DFT results

DD-RSH-CAM gives Mo in an interstitial position in orthorhombic HfO2 (hafnium oxide) [Pca21, #29] (remark: a lower state may be missing; less sure for a partly filled d or f shell; this method missed its lab check) an ε(5+/4+) − E_v of 1.95 eV, an E_c − ε(5+/4+) of 5.16 eV, an ε(4+/3+) − E_v of 2.47 eV, an E_c − ε(4+/3+) of 4.64 eV, an ε(3+/2+) − E_v of 3.73 eV and an E_c − ε(3+/2+) of 3.37 eV.

DFT-r2SCAN gives tetragonal CaCu2P2 (calcium copper phosphide) [I4/mmm, #139] (relaxed using the r2SCAN functional) a specific Sharvin conductance, (001) plane of 0.268 ×10¹⁵ S/m², a specific Sharvin conductance, (100) plane of 0.234 ×10¹⁵ S/m², a specific Sharvin conductance, (110) plane of 0.238 ×10¹⁵ S/m², a specific Sharvin conductance, (101) plane of 0.241 ×10¹⁵ S/m² and a specific Sharvin conductance, (111) plane of 0.244 ×10¹⁵ S/m².

ωB97X-D3(BJ) gives gaseous ZrBr2⁻ (doublet, anion of: zirconium dibromide) (remark: a ground state's spin is unsure) a harmonic frequency 1 of 4 (lowest to highest) of 37 cm^-1, a harmonic frequency 2 of 4 (lowest to highest) of 38 cm^-1, a harmonic frequency 3 of 4 (lowest to highest) of 190 cm^-1 and a harmonic frequency 4 of 4 (lowest to highest) of 279 cm^-1.

LAK on r2SCAN geometries predicts that a Zn atom (bonded to 4 O; 3.60 Å from the defect) at interstitial H (charge -1; as H on metal; nearest metals Zn at 1.6 Å, Zn at 1.8 Å, In at 2.7 Å, Zn at 3.2 Å and Zn at 3.6 Å) in a-InGaZnO4 (cooling rate 270 K/ps) (remark: such values missed their lab check; a learned potential made the glass; the structure isn't a minimum in HSE06; usually not the lowest form at this charge) has a C_Q (e²qQ/h) of ⁶⁷Zn of -15.8 MHz.

DFT-HSE06 gives the Zn–O complex (Zn_Al–O_N) in w-AlN (ground-state structure at each charge state q) (remark: not checked against measurements) an ε(+/0) − E_v of 0.22 eV, a ∂(ε(+1/0) − E_VBM)/∂P of -1 meV/GPa and a pressure coefficient of the depth of the (+1/0) charge transition level below the conduction band edge of 44 meV/GPa.

transition-state theory on HSE06-D3(BJ)//r2SCAN+rVV10 predicts that the reaction GeH4(g) → GeH3* + H* (dissociative adsorption; GeH3 goes to the Ge atom and H to the Si atom) at neighbouring atoms of two dimers in one row (bare Si and bare Ge) on unpassivated, adsorbate-free Si(001) surface, 2×1 (slab model with a 2.36 nm² lateral cell) (remark: r2SCAN+rVV10 missed its lab check on barriers; a state with two lone dangling bonds may have a lower, spin-polarized form) has a log10 of the rate in s⁻¹ per unoccupied site for gas-phase reactant at 1 Torr crossing the barrier at 400 °C of 2.2, a log10 of the rate in s⁻¹ per unoccupied site for gas-phase reactant at 1 Torr crossing the barrier at 600 °C of 2.4, a log10 of the rate in s⁻¹ per unoccupied site for gas-phase reactant at 1 Torr crossing the barrier at 800 °C of 2.6, a log10 of the rate in s⁻¹ per unoccupied site for gas-phase reactant at 1 Torr crossing the barrier at 1000 °C of 2.7, a log10 of the surface reaction rate constant in s⁻¹, starting from the adsorbed state, at 400 °C of 8.0 and a log10 of the surface reaction rate constant in s⁻¹, starting from the adsorbed state, at 600 °C of 9.0.

r2SCAN ΔSCF on r2SCAN+rVV10 geometries predicts that a surface Mo atom (bonded to 10 Mo, and to Cl of the adsorbate; level with the adsorbate-free surface's top heavy atom; one of 9 alike) beside reacted SnCl4 (split into Sn (on Mo) and 4 × Cl (on Mo)) on clean Mo(110) surface (coverage = 0.89/nm2) (remark: its lab check passed, but had no case like this; other products may be lower) has a binding energy of the Mo 3d5/2 photoemission line (zero at the Fermi level, calibrated using one measured line) of 227.72 eV, a ΔBE(Mo 3d5/2) vs. the substrate peak of -0.17 eV, an initial-state contribution to the substrate-referenced molybdenum 3d5/2 binding-energy shift of -0.03 eV and a final-state contribution to the Mo 3d5/2 core-level shift relative to the substrate peak of -0.14 eV.

ωB97M-V//ωB97X-D3(BJ) predicts that gaseous C2HF (name: fluoroacetylene) (remark: the ion is at best metastable) has an EA_ad of -0.27 eV.

DFT-HSE06 predicts that Li substituting for Y in bixbyite Y2O3 (Wyckoff 8a site, 6-fold coordinated by O, mean neighbour distance 2.28 Å) (remark: this charge state isn't settled) has a nearest-neighbour Li–O distance, charge state 0 of 2.02 angstrom and an off-center distance of the Li dopant, charge state 0 of 0.38 angstrom.

RPBE on rescaled r2SCAN geometries gives interstitial C paired with Al substituting for Ru in hexagonal Ru [P63/mmc, #194] (96-site cell, d_pair = 2.07 Å, 2 host neighbors in common, CN(C–Ru) = 5) (remark: not checked against measurements; the interaction reaches far, so further shells and periodic images may matter) a binding energy (positive for attraction) of 0.053 eV.

DFT-r2SCAN predicts that Re on Ti's site in rock-salt TiC [Fm-3m] (remark: not checked against measurements) has a principal value of the isotropic elastic dipole tensor, P (positive = expansive) of -2.8 eV.

HSE06 (partly with r2SCAN force constants) + T-matrix and Boltzmann transport gives Fe substituting for Ga in corundum-type Ga2O3 (neutral defect with 5 unpaired electrons, concentration 1 × 10²⁰ cm⁻³) (remark: the same calculation in r2SCAN missed its lab check; leaves out scattering by the defect's spin or reorientation) an average defect scattering rate of 1.5 THz phonons from the force-constant difference alone of 0.032 ns⁻¹, an average defect scattering rate of 2 THz phonons from the force-constant difference alone of 0.12 ns⁻¹, an average defect scattering rate of 3 THz phonons from the force-constant difference alone of 0.78 ns⁻¹, an average defect scattering rate of 4 THz phonons from the force-constant difference alone of 3.2 ns⁻¹, an average defect scattering rate of 6 THz phonons from the force-constant difference alone of 2.1 ns⁻¹ and an average defect scattering rate of 8 THz phonons from the force-constant difference alone of 3.3 ns⁻¹.

r2SCAN with HSE06 band edges predicts that Cu in an interstitial position in trigonal LiNbO3 (remark: a lower state may be missing; a further charge may be stable) has a lowest value of q among the stable charge states of 0.00 e.

r2SCAN+rVV10 predicts that pseudomorphic Ag on Al(100) (2 monolayers) has a work function of 4.34 eV, a minimum first-layer–substrate Al distance of 2.80 angstrom, a top-layer spin magnetic moment per atom (Hirshfeld, absolute value) of 0.00 Bohr magnetons and an ε_d − E_F (top layer) of -4.44 eV.

DD-RSH-CAM predicts that P substituting for C in 4H-SiC [P63mc, #186] (Wyckoff 2a site, 4-fold coordinated by Si, mean neighbour distance 1.89 Å) (remark: this charge state isn't settled) has a nearest-neighbour P–Si distance, charge state 0 of 2.15 angstrom and an off-center distance of the P dopant, charge state 0 of 0.01 angstrom.

HSE06 + Boltzmann transport with a constant relaxation time predicts that rhombohedral Rh3InPbS2 (rhodium indium lead sulfide) [R-3m, #166] (relaxed using the r2SCAN functional) (remark: the same calculation in r2SCAN missed its lab check on Hall coefficients for a constant mean free path; a component's sign depends on the scattering that is assumed; so anisotropic that a polycrystal's value can lie far from the mean) has an initial slope dρ_H/dB of the ordinary Hall resistivity for B ∥ a at 295 K (negative if electron-like) of 68.5 ×10⁻¹⁰ m³/C, a low-field ordinary Hall coeff. (295 K, B ∥ c, n-type negative) of 45.2 ×10⁻¹⁰ m³/C and an ordinary ⟨R_H⟩ (295 K, B → 0, orientation average) of 60.7 ×10⁻¹⁰ m³/C.